First-principles data

| Compound | Symmetry | System | Method | Result |
|---|---|---|---|---|
| (11-20) SrGeF surface | No. 166 | 4.1 Å slab | WC | ionization potential 3.02 eV |
| YCuSi | Pmmm | - | r2SCAN meta-GGA | lattice parameter a 3.900 Å; cell length b 4.062 Å; c lattice constant 7.055 Å |
| MoPd9Ag2 | No. 123 | neutral palladium vacancy (V_Pd) (site 2 of 4), supercell size: 24 atoms | HSE12s | electronic density of states near the Fermi level (within about 0.4 eV) 0.573 states/eV per atom |
| (11-20) Ge3SeTe2 surface | No. 156 | 10.2 Å slab | DFT-LDA | ionization potential 5.09 eV |